formula, case, functional, remark, fraction of sites with thermodynamically stable charge state +2 [%]
two H sitting in one O vacancy of amorphous In-Ga oxide having In:Ga = 2:1, "8 sampled sites that can trap electrons, Fermi level at the conduction band minimum", r²SCAN, a learned potential made the glass; not checked against measurements, 100
an O vacancy holding two H in amorphous In-Ga-Zn oxide (In:Ga:Zn = 2:1:3), "7 sampled sites that can trap electrons, Fermi level at the conduction band minimum", HSE06 (relaxed in HSE06), a learned potential made the glass; not checked against measurements, 100